{"formula": "Ge on Si's site near the interface of SiO2 on Si0.5Ge0.5(001) strained to Si", "case": "d = 2.2 Å from interface 1 into a-SiO2, local coordination 4 × O", "xc": "HSE06 hybrid DFT", "remark": "one site in one model; shallow levels aren't counted", "stable charge across the gap of Si0.5Ge0.5 [e]": 0.00}